First-principles data

| Formula | Symmetry | System | Functional | Remark | Result |
|---|---|---|---|---|---|
| amorphous InGaZnO4 of low density (5.53 g/cm³) | - | Ga atom (bonded to 4 O; 3.52 Å from the defect) at an O vacancy holding two H (charge +2; as one H on metal and a hydroxyl; the missing O was bonded to 1 In and 2 Ga; nearest metals Ga at 1.7 Å, In at 2.2 Å, Ga at 2.5 Å, Zn at 3.0 Å and Ga at 3.5 Å) | r²SCAN | such values missed their lab check; a learned potential made the glass | ⁷¹Ga C_Q 12.8 MHz; EFG tensor asymmetry 0.58 |
| M-phase (P21/c) HfO2 (001) film with 6 layers of metal ions and vacuum on both sides | - | 1 O replaced by 2 F apiece on each surface per 26 Å² cell | r2SCAN+rVV10 | not checked against measurements | surface stress along the 5.09 Å cell edge (tensile positive) 1.28 N/m; tension-positive surface stress at right angles to the cell's 5.09 Å side 0.46 N/m; absolute shear surface stress along the 5.09 Å lattice vector 1.25 N/m |
| amorphous SiO2 with 4.1 OH per 100 Å² of surface | - | Mo(CO)6 adsorbed on a full inhibitor layer of HCOOH (bound by HCOOH + OH* → CHO2* + H2O; 4.1 per nm²), less one molecule per cell,, 1.45 nm² periodic slab model | transition-state theory on rev-vdW-DF2//r2SCAN+rVV10 | not checked against measurements; one patch of a glass that a learned potential made; the slab has a lower form; with estimated vibrations | Arrhenius desorption activation energy of the intact molecule at 250 °C 0.48 eV; log10(k_des/s⁻¹) for molecular desorption at 150 °C 10.7; log10(k_des/s⁻¹) for molecular desorption at 250 °C 11.8; log10(k_des/s⁻¹) for molecular desorption at 350 °C 12.6 |
| CoCp(CO)2 adsorbed on bare Si0.5Ge0.5(100), with buckled dimers (p(2×2)) | - | molecular adsorption, coverage 0.82 nm⁻² | rev-vdW-DF2//r2SCAN+rVV10 | the same calculation in r2SCAN+rVV10 missed its lab check; partly dissociated, with a bond stretched by over 18%; one random arrangement of the alloy | E_slab+ads − E_slab − E_ads,free -1.35 eV |
| aqueous [MoF6]⁻ | - | octahedral, doublet | B3LYP-D4/C-PCM with no outer waters | - | vibrational zero-point energy 28.5 kJ/mol; harmonic vibrational wavenumber of the in-phase Mo–ligand stretch 657 1/cm; Mo coordination number 6 |
| hfac* + CH3OH* → Hhfac* + CH3O* on Rh(111) | - | Hhfac: hexafluoroacetylacetone (enol), hfac: hexafluoroacetylacetonate | harmonic transition-state theory on rev-vdW-DF2 | this method missed its lab check on barriers; no saddle was found on the path | log10 of the site-normalized backward rate constant in s⁻¹ at unit coverages, 300 °C 11.5 |
| decomposition of MoNCl2* to MoCl2* + N* on the Mo/N-terminated (001) surface of β-Mo2N | - | - | RPBE//rev-vdW-DF2 | this method puts whole depositions too far uphill | ΔE_r (each adsorbed species calculated separately) 0.11 eV |
| CuAl2 | I4/mcm | free-standing 1.1 nm thick (100) film, 11 atomic layers, both faces Al-terminated and cut 1.09 Å above the next Al layer, 300 K, current along [010] | r²SCAN | not checked against measurements | ballistic electrical conductance per unit width with a rigid -0.2 eV shift of the Fermi level 12.0 G₀/nm; ballistic electrical conductance per unit width with a rigid -0.1 eV shift of the Fermi level 11.9 G₀/nm; ballistic electrical conductance per unit width with a rigid +0.1 eV shift of the Fermi level 12.2 G₀/nm; ballistic electrical conductance per unit width with a rigid +0.2 eV shift of the Fermi level 12.7 G₀/nm |